DFT results

Compound	Space group	Theory	Direct optical absorption coefficient α at λ = 589 nm [per μm]
NaSr$_3$IrO$_6$	R-3c	r2SCAN shifted to the HSE06 gap	5.6
Ba2MnS3F2	Pnma	r2SCAN shifted to the HSE06 gap	12
NiAlS$_2$	I2$_1$2$_1$2$_1$	r2SCAN shifted to the HSE06 gap	5.3
Rb$_2$CaSn$_2$Se$_4$	C2/m	r2SCAN+rVV10 shifted to the HSE06 gap	20
PbMnIrO$_6$	P-31c	r2SCAN+U shifted to the HSE06 gap	23
LiCuPaTe3	Cmcm	r2SCAN+rVV10 shifted to the HSE06 gap	8.9
AuGa$_4$S$_7$	Pmn2$_1$	r2SCAN+rVV10 shifted to the HSE06 gap	9.1
RbCuIrCl$_6$	C2	r2SCAN+rVV10 shifted to the HSE06 gap	11
KCoCrSe$_3$	P2$_1$/m	r2SCAN shifted to the HSE06 gap	6.6
C$_{18}$H$_{10}$Cl$_2$O$_2$S$_2$	P-1	r2SCAN+rVV10 shifted to the HSE06 gap	20
CsHgNpTe$_3$	Cmcm	r2SCAN+rVV10 shifted to the HSE06 gap	9.1
Ba$_2$PbTe$_3$	Immm	r2SCAN shifted to the HSE06 gap + spin-orbit coupling	23
Ca$_2$HgOsO$_6$	R3	r2SCAN shifted to the HSE06 gap	30
Cs$_2$NaLuBi$_2$	Ibam	r2SCAN+rVV10 shifted to the HSE06 gap	4.8
KGeH	P2$_1$/m	r2SCAN+rVV10 shifted to the HSE06 gap	12
SnSiTe$_3$	C2/m	r2SCAN+rVV10 shifted to the HSE06 gap	22